Computed values

Task: estimate the DFT-r2SCAN result for β-tin tetraborate.
Answer: static dielectric constant ε0 18.9